Computed values

Al$_2$LaSc (space group P4/mmm), (110) facet, 7.5 Å slab
functional: HSE06
remark: doubtful: it includes the strain energy of another functional's geometry
surface energy γ: 1.11 J/m2

Mg$_2$S$_2$SeZn (space group Cmc2$_1$), (100) facet, 17.9 Å slab
functional: TM
remark: doubtful: it includes the strain energy of another functional's geometry
surface energy γ: 0.65 J/m2

Cs2Ni3Te4 (space group Fmmm), (110) surface, 8.5 Å film
functional: PBEsol
surface energy γ: 0.58 J/m2

Pd4Cu3In2 (space group C2/m), (001) surface, 15.9 Å film
functional: PBEsol
surface energy γ: 1.60 J/m2

Ti2ZnAl (space group P4/mmm), (110) surface, 5.9 Å film
functional: MS1
remark: doubtful: it includes the strain energy of another functional's geometry
surface energy γ: 1.84 J/m2

Cl$_6$PuRb$_2$ (space group P$\bar{3}$m1), (10$\bar{1}$0) facet, 12.5 Å slab
functional: PBEsol+U
remark: doubtful: it includes the strain energy of another functional's geometry
surface energy γ: 0.09 J/m2

AgCaLaSe$_3$ (space group P2$_1$/m), (010) facet, 8.3 Å slab
functional: PBEsol
remark: doubtful: this method may have relaxed the cell to another structure than the given one
surface energy γ: 0.59 J/m2

UCoAs2 (space group P4/nmm), (100) surface, 7.8 Å film
functional: PBEsol
surface energy γ: 1.42 J/m2

Au$_6$CuIn$_2$ (space group P4$_2$/mnm), (001) facet, 8.0 Å slab
functional: PBEsol
surface energy γ: 1.15 J/m2

AsGa$_4$N$_3$ (space group Cm), (010) facet, 5.0 Å slab
functional: r²SCAN
surface energy γ: 0.90 J/m2

Ca$_2$MgN$_4$W (space group Pmn2$_1$), (110) facet, 9.5 Å slab
functional: HISS
remark: doubtful: it includes the strain energy of another functional's geometry
surface energy γ: 0.83 J/m2

Co$_3$Ni$_8$ (space group C2/m), (100) facet, 11.3 Å slab
functional: HSE06
remark: doubtful: it includes the strain energy of another functional's geometry
surface energy γ: 1.82 J/m2